compound  symmetry  system  theory  remark  result
rhombohedral KIrF6 (potassium hexafluoroiridate(V))  R-3m  -  SevenNet-0 (machine-learned potential)  -  cell volume per atom 16.1 Å^3/atom
Y5CuIn4  P4/mmm  (110) surface, 9.9 Å film  DFT-r2SCAN  -  density of states N(E) averaged over approximately EF ± 0.2 eV 0.681 states/eV per atom
tetragonal Al4 Au3 La2 Pt1  P-4m2  neutral Au-on-La antisite defect, 30 atoms per supercell, pure elements as reference  PET-OMAD-S (machine-learned potential)  -  defect formation energy 3.04 eV
tetragonal Ga5 Mn2 Ti1(100)  I4/mmm  5.7 Å thick  DFT-PBEsol  -  density of states N(E) averaged over approximately EF ± 0.2 eV 0.746 states/eV per atom; spin polarisation in the vicinity of the Fermi level -14.82 %; maximum site-projected spin moment 3.144 Bohr magnetons
tetragonal Fe1 Ga3 Sc4(110)  P4/mmm  9.1 Å thick  DFT-r2SCAN  -  net magnetization 0.31 μB/atom
monoclinic Hf3 Se10 Ta2  C2/m  2D slab, 1L  rVV10  -  ΔHf -0.93 eV/atom
ZrTiAg  -  (101) film, about 10 Å thick, with Zn for the outermost Ag  DFT-HSE06  doubtful  work function Φ 3.77 eV
orthorhombic Cu1 La2 Pd2  Immm  neutral missing La atom, 40-site supercell  DFT-r2SCAN  -  density of states N(E) averaged over approximately EF ± 0.4 eV 0.698 states/eV per atom